First-principles data

Formula  Symmetry  System  Functional  Result
CuNi7S16 (copper nickel sulfide)  P-1, triclinic  -  HSE06  V/N 15.8 Å³ per atom
MgZn2S3 (magnesium zinc sulfide)  Cmc21, orthorhombic  sodium interstitial (Na_i)  the study of a defect (r2SCAN, against HSE06's band edges, with one trapped carrier's self-interaction removed)  ΔEf of the defect at midgap under optimal growth conditions for its formation 0.75 eV; energy to form the interstitial from its elemental reservoir at a mid-gap Fermi level -0.27 eV
ScTaN2 (scandium tantalum nitride)  P63/mmc, hexagonal  magnesium interstitial (Mg_i)  r2SCAN  Mg binding energy (one added atom) -11.01 eV; single-Mg insertion potential -5.50 V; volume change on inserting one Mg atom 15.9 Å^3; change in total magnetization of the cell upon insertion of one Mg atom 0.88 Bohr magnetons
corundum-type thallium(III) oxide(10-14)  -  -  r2SCAN  IP 6.82 eV
zinc arsenate  P21/c, monoclinic  -  r2SCAN  electronic part of the relative permittivity at the r²SCAN level 3.20
Y-Ni-Ga compound Y2Ni2Ga  Immm, orthorhombic  (112) slab, no spin  r2SCAN  E_surf 1.30 J/m2
GaAlAsP  R3m  -  HSE06  theoretical smallest direct gap 2.10 eV
Sr-Mg-Au compound Sr3MgAu3  C2/m, monoclinic  (10-1) slab  r2SCAN  workfunction 2.79 eV